Simulation summary

When vacancy-compensated Y-doped Pca2₁ HfO2, Y on 6.25% of cation sites and vacancies on 1.56% of O sites ((001) film, +2% epitaxial strain, one Hf30Y2O63 SQS supercell) is calculated with r2SCAN+rVV10, the average AIM (Bader) charge of Y is 2.24 e, the average AIM (Bader) charge of Hf is 2.73 e and the average AIM (Bader) charge of O is -1.37 e.